Computed values

DFT (r2SCAN) predicts that SrFe2Si2 in I4/mmm has a highest magnetic moment on any atom of 2.12 μB, a magnetization of 0.00 T, an absolute value of the spin polarization at E_F of 0.0 % and an energy by which FM order is favored over the best competing order of -32 meV per magnetic atom.

DFT (r2SCAN) gives BaMnO3 in Pm-3m a highest magnetic moment on any atom of 2.44 μB, a magnetization of 0.00 T and an energy by which FM order is favored over the best competing order of -85.8 meV per magnetic atom. Experiment gives BaMnO3 (hexagonal, P63/mmc) an ordered moment of 3 μB (for Mn, 1.8 K).

r²SCAN+U predicts that Mn2CrO6 in P1 has a highest magnetic moment on any atom of 2.61 μB, a magnetization of 0.00 T and an energy by which FM order is favored over the best competing order of -12.5 meV per magnetic atom.

DFT (r2SCAN) predicts that the plutonium chromium hydride PuCrH₈ in P4/nnc has a highest magnetic moment on any atom of 4.46 μB, a magnetization of 0.00 T and an energy by which FM order is favored over the best competing order of -20 meV per magnetic atom.